Simulation summary

Within r²SCAN, Pb substituting for In in MgSc2In in Cmcm (1 in 12) is found to have an energy of substitution of 0.07 eV.
Substitutional Cd on the Ga site (site 3 of 5) in Ga5P4Sb in Cm, monoclinic (site fraction 1/15) was studied in r²SCAN+rVV10, where its energy of substitution equals 1.00 eV.
Within GGA-PBEsol, Zn substituting for In (site 1 of 6) in In3AlN4 in P3m1 (1 in 18) is found to have an energy of substitution of 1.04 eV.
Within GGA-PBEsol, substitutional In on the Al site (7-fold site) in Sr3Au2Al7 in C2/m, monoclinic (site fraction 1/21) is found to have an energy of substitution of 0.05 eV.
Within GGA-PBEsol, substitutional Nb on the Ta site (next to 2 Ir and 6 W) in Ta4W3Ir in Pmmm, orthorhombic (site fraction 1/16) is found to have an energy of substitution of 0.16 eV.
Substitutional In on the Sn site in ZnAl2SnN4 in Pm, monoclinic (site fraction 1/4) was studied in r²SCAN, where its energy of substitution equals 1.01 eV.
Within optB88-vdW, Ga substituting for Pb in SrYPb6 in Fm-3m (1 in 24) (remark: doubtful: it includes the strain energy of another functional's geometry) is found to have an energy of substitution of 0.07 eV.
Within SevenNet-l3i5+D3(BJ) (machine-learned potential), Si substituting for Ge (9-fold site) in Ta4Pt5Ge5 in P1 (1 in 10) is found to have an energy of substitution of -0.25 eV.
Within GGA-PBEsol, Ca substituting for Y in Y2Mo2O7 in Fd-3m (1 in 8) is found to have an energy of substitution of 0.81 eV.
Within r²SCAN, Si substituting for Ga in LaGa in C2/c (1 in 14) is found to have an energy of substitution of -0.32 eV.
Within GGA-PBEsol, substitutional Sn on the vanadium site in D022 VPt3 (site fraction 1/9) is found to have an energy of substitution of 0.79 eV.
Ni substituting for Co in Ir7Co in Fm-3m (1 in 4) was studied in HSE06, where its energy of substitution equals 0.54 eV.
Substitutional Sn on the In site in InGaS3 in P61, hexagonal (site fraction 1/6) was studied in HSE06 (remark: doubtful: it includes the strain energy of another functional's geometry), where its energy of substitution equals 1.47 eV.
Cd substituting for Al (next to 7 Al and 5 W) in W2MoAl8 in C2/m (1 in 24) was studied in optPBE-vdW (remark: doubtful: it includes the strain energy of another functional's geometry), where its energy of substitution equals 1.93 eV.
Substitutional Co on the Zn site in wurtzite zinc oxide (site fraction 1/24) was studied in GGA-PBEsol, where its energy of substitution equals 1.97 eV.
Substitutional Co on the Ni site in V6IrNi in Pm-3, cubic (site fraction 1/4) was studied in PET-OMat-S (machine-learned potential), where its energy of substitution equals -0.07 eV.
Within GGA-PBEsol, P substituting for Se in Sc2SeS in P63/mmc (1 in 8) is found to have an energy of substitution of 0.39 eV.
Substitutional Si on the As site (site 3 of 5) in In4Ga2PAs5 in Pmm2, orthorhombic (site fraction 1/10) was studied in PET-MAD-S 1.6+D3(BJ) (machine-learned potential), where its energy of substitution equals 1.59 eV.
Within GGA-PBEsol, substitutional Ra on the Rb site (next to 3 Cu, 4 K, 4 Rb and 3 Sb) in Rb3K2CuSb2 in R-3m, rhombohedral (site fraction 1/12) (remark: doubtful) is found to have an energy of substitution of 0.37 eV.
Al substituting for Ga in MnCoGa2 in I4/mmm (1 in 16) was studied in PET-OMat-S (machine-learned potential), where its energy of substitution equals -0.44 eV.
Substitutional Co on the Cr site in Cu3Au-type CrPt3 (site fraction 1/8) was studied in GGA-PBEsol (remark: doubtful), where its energy of substitution equals 1.18 eV.
Substitutional Al on the Ni site in nickel cobaltite in I41/amd, tetragonal (site fraction 1/4) was studied in GGA-PBEsol, where its energy of substitution equals -4.54 eV.
Substitutional S on the Te site in Cd3HgSe2Te2 in Cmm2, orthorhombic (site fraction 1/8) was studied in LAK (remark: doubtful: it includes the strain energy of another functional's geometry), where its energy of substitution equals -0.47 eV.
As substituting for N in ScZrN2 in R-3m (1 in 14) was studied in SevenNet-0 (machine-learned potential), where its energy of substitution equals 4.02 eV.
Ni substituting for Fe in Fe2TlS2 in I4/mmm (1 in 10) was studied in GGA-PBEsol, where its energy of substitution equals 0.60 eV.
Br substituting for Cl in NaO2Cl in C2/c (1 in 6) was studied in TM (remark: doubtful: it includes the strain energy of another functional's geometry), where its energy of substitution equals 0.10 eV.
Substitutional Fe on the Co site (site 2 of 3) in VCo7 in P-6m2, hexagonal (site fraction 1/21) was studied in PET-OMat-S (machine-learned potential), where its energy of substitution equals 0.12 eV.
Substitutional Tl on the In site in ZnIn2 in Fm-3m, cubic (site fraction 1/16) was studied in MACE-MPA-0 (machine-learned potential), where its energy of substitution equals 0.17 eV.
Within r²SCAN+rVV10, Bi substituting for Te in GaAlTeS in P3m1 (1 in 9) is found to have an energy of substitution of 1.58 eV.
Substitutional Bi on the S site (site 2 of 3) in Mg2Cd3S3Te2 in Cm, monoclinic (site fraction 1/9) was studied in GGA-PBEsol, where its energy of substitution equals 2.53 eV.
Within HSE06, substitutional Te on the As site (site 2 of 2) in In4As3Sb in P-4m2, tetragonal (site fraction 1/12) (remark: doubtful: it includes the strain energy of another functional's geometry) is found to have an energy of substitution of 0.48 eV.
Substitutional In on the Sr site (10-fold site) in strontium orthovanadate in R-3m, rhombohedral (site fraction 1/6) was studied in r²SCAN+D3(BJ)-ATM, where its energy of substitution equals 5.93 eV.